wurtzite AlN with Be on 12.5% of the cation sites and Sn on 12.5% of the cation sites, stress-free, one quasi-random Al36Be6Sn6N48 cell by DFT-PBEsol → longitudinal acoustic velocity along c (open circuit) 9.43 km/s
CHCC(ads) → CH(ads) + C2(ads) on IrSi(011) with Si termination, axes b < a < c by harmonic transition-state theory on optB88-vdW//rev-vdW-DF2 (remark: the same calculation in rev-vdW-DF2 missed its lab check on barriers) → log10 of the forward rate constant in s⁻¹ at 200 °C -2.6, log10 of the forward rate constant in s⁻¹ at 300 °C 0.1, log10 of the forward rate constant in s⁻¹ at 400 °C 2.0, log10 of the backward rate constant in site⁻¹ s⁻¹ at 300 °C and unit coverages 7.3